First-principles data

| formula | space group | system | method | magnetization M [Bohr magnetons per atom] |
|---|---|---|---|---|
| MnFeB8 | P2/m | (110) facet, film 5.0 angstroms in thickness | PBE | 0.06 |
| NiFe | C2/m | (100) facet, film 12.4 angstroms in thickness | PBE | 1.68 |